{"formula": "a-InGaZnO4 (cooling rate 270 K/ps)", "case": "Ga atom (with a share of the trapped electrons; neighbours O at 1.85, 1.92 and 1.95 Å; nearest metal In at 2.62 Å; 2.16 Å from the defect) at an O vacancy holding one H (charge -1; as H on metal; the missing O was bonded to 1 In, 1 Ga and 2 Zn; nearest metals Zn at 1.8 Å, In at 2.0 Å, Ga at 2.2 Å, Zn at 2.3 Å and In at 3.4 Å)", "xc": "r2SCAN", "remark": "such values missed their lab check; a learned potential made the glass; it may ionize in a larger cell; metals trap two of the electrons, and in HSE06 such forms are almost never as stable as charge +1; includes a lasting rearrangement of the glass", "⁷¹Ga quadrupolar coupling constant C_Q [MHz]": 17.6, "quadrupolar asymmetry parameter ηQ": 0.63}